Computed values

Ra3U2N6 (space group I4/mmm) / r2SCAN / minimum U–N interatomic distance 1.99 angstrom / minimum Ra–N interatomic distance 2.98 angstrom
Fr6H5Br (space group #12) / r²SCAN+rVV10 / E_hull 26 meV/atom / density 5.44 g/cm3 / DFT+SOC formation energy -0.498 eV/atom
NaPbCuS2 (space group #13) / r2SCAN / electron effective mass along [010] 0.28 m_0 / electron effective mass at 5° from c* 0.37 m_0 / electron effective mass at 5° from the a axis 0.81 m_0
BaSrYNbO6 (space group #216) / r2SCAN / mean Ba Bader volume 22.8 Å³ / mean Sr Bader volume 18.2 Å³ / mean Y Bader volume 11.6 Å³ / mean Nb Bader volume 8.7 Å³ / mean O Bader volume 14.5 Å³